First-principles data

DFT (LDA) gives the (11-20) CdSnSeTe surface (space group R3m, No. 160) (film thickness 8.5 Å) (remark: doubtful: it includes the strain energy of another functional's geometry) a surface formation energy of 0.39 J m⁻². PBE+D4 gives a neutral lanthanum-on-rubidium antisite (La_Rb) in rubidium lanthanum sulfide (RbLaS2) (space group R-3m, No. 166) (biaxially strained by -2% in the (0001) plane, cell of 28 atoms) a highest spin moment of any atom of 0.000 μ_B. DFT-HSE06 predicts that a neutral gallium vacancy defect (Vac_Ga) in copper indium gallium oxide (Cu2InGaO4) (space group P-3m1, No. 164) (supercell of 32 atoms) (remark: doubtful) has a computed largest eigenvalue gap in the neighborhood of the Fermi level of 0.450 eV. RPBE predicts that the (001) ZrOS surface (space group P2_13, No. 198) (film thickness 11.4 Å) has an EA of 2.78 eV. DFT-PBE gives Nb4TaC4N (space group Amm2, No. 38) an E_form of -0.42 eV per atom. DFT (LDA) predicts that the (100) surface of potassium cadmium antimonide (KCdSb) (space group P4/nmm, No. 129) (film thickness 11.9 Å) has an IP of 3.53 eV. PBE+D3 predicts that a (001) thin film of cesium iodide (CsI) (thickness of about 12 Å, with substitution of the outermost Cs by Rb) has an EA of 1.89 eV. SCAN gives lutetium-site lead (Pb_Lu) in LuScB2S6 (space group R-3, No. 148) (site fraction 1/4) (remark: doubtful) a total spin magnetic moment of the cell of 0.500 μ_B and a highest spin moment of any atom of 0.064 μ_B. DFT-r2SCAN predicts that the (001) surface of Co-Ni compound Co3Ni2 (space group C2/m, No. 12) (film thickness 7.7 Å) (remark: doubtful: it includes the strain energy of another functional's geometry) has a surface formation energy of 2.79 J m⁻². TPSS predicts that Sn3Si5GeC9 (space group P31m, No. 157) has a computed band gap E_g of 0.72 eV. DFT-PBE gives titanium vanadium cobalt silicide (TiVCo2Si2) (space group P2_1/m, No. 11) a separation of the closest pair of atoms of 2.265 Å. DFT-PBEsol predicts that a neutral calcium vacancy defect (Vac_Ca) in calcium antimonide (CaSb2) (space group P2_1/m, No. 11) (Sb-rich environment, 24 atoms per supercell) (remark: doubtful) has an E_f of 0.73 eV. r²SCAN+D3(BJ)-ATM predicts that Al3As2P (space group Cmc2_1, No. 36) has a bulk modulus of 83 GPa. DFT-PBEsol predicts that the Nb-Mo-Ru compound NbMoRu2 (space group P4/mmm, No. 123) has an electronic density of states near the Fermi level (within about 0.4 eV) of 1.069 states/eV per atom. PBE0@PBE predicts that the (010) Al2GeSiO7 surface (space group Cm, No. 8) (film thickness 7.8 Å) has a computed band gap E_g of 5.55 eV. DFT-PBEsol predicts that tantalum telluride (TaTe4) (space group P4/mcc, No. 124) has an E_form of -0.26 eV per atom. mBJ predicts that Ge substituting for P in B2NP (space group R3m) (1 in 7) (remark: doubtful) has a computed largest eigenvalue gap in the neighborhood of the Fermi level of 0.582 eV. RPBE+D3 predicts that ordered MgBr1.5Cl0.5 (space group Cm, No. 8) has a m_e* of 0.34 m_e. DFT-PBEsol gives Ge5Si2C5 (space group Pm, No. 6) an atomic volume of 13.2 Å³/atom. rSCAN gives a neutral manganese vacancy defect (Vac_Mn) in manganese sulfide (MnS) (space group R-3m, No. 166) (supercell of 28 atoms) (remark: doubtful: the moment doesn't fit the electron count, so bands are partly filled on this k-mesh) a computed largest eigenvalue gap in the neighborhood of the Fermi level of 1.334 eV and a computed gap between the highest occupied and lowest unoccupied levels of 0.000 eV. DFT-PBE gives a neutral indium-on-gallium antisite (In_Ga) (site 2 of 2) in indium gallium arsenide (InGa2As3) (space group P3m1, No. 156) (supercell of 24 atoms) an avg. 1NN radial relaxation around the defect (+ outward, − inward) of 0.110 Å and a maximum host-atom displacement Δr_max of 0.144 Å. DFT-r2SCAN gives SnSi3C2Ge2 (space group R3m, No. 160) (remark: doubtful: it includes the strain energy of another functional's geometry) an E_form of 0.38 eV per atom. MACE-MPA-0 (machine-learned potential) predicts that the (101) surface of lanthanum cobalt germanide (LaCo2Ge2) (space group I4/mmm, No. 139) (film thickness 11.4 Å) has a surface formation energy of 1.32 J m⁻². PET-OMat-S (machine-learned potential) gives Zr3TiGe4Si4 (space group C222, No. 21) an atomic volume of 17.0 Å³/atom. DFT-PBEsol gives Ga2AlPAs2 (space group Imm2) an atomic volume of 21.9 Å³/atom. DFT-PBE predicts that Ta2AsPO10 (space group C2, No. 5) (remark: doubtful: it includes the strain energy of another functional's geometry) has an energy relative to the composition-weighted average of TaPO5 and TaAsO5 in their C2/c forms of 4.946 meV per atom. DFT-PBE predicts that the (10-10) w-BN surface (film thickness 15.5 Å) has a mean NN distance of 1.530 Å, a height difference between the highest and lowest nuclei in the film of 13.89 Å and a separation of the closest pair of atoms of 1.393 Å. MACE-MPA-0 (machine-learned potential) gives Mg8S6TeSe (space group Pm, No. 6) an atomic volume of 25.0 Å³/atom. DFT-PBE predicts that the (11-20) surface of Au-Ni-Pd-Sn compound AuNiPdSn (space group P3m1, No. 156) (film thickness 8.0 Å) has an electronic density of states near the Fermi level (within about 0.2 eV) of 0.572 states/eV per atom. SevenNet-l3i5 (machine-learned potential) gives the (001) HfSiO4 surface (space group P2_1/c, No. 14) (film thickness 5.0 Å) a surface formation energy of 0.99 J m⁻². DFT-PBE predicts that Ba3SrF4Cl4 (space group I4mm, No. 107) has an atomic volume of 23.1 Å³/atom. DFT-PBE gives the Ti-Ru-Ag-Al compound TiRuAgAl (space group F-43m, No. 216) an atomic volume of 15.3 Å³/atom.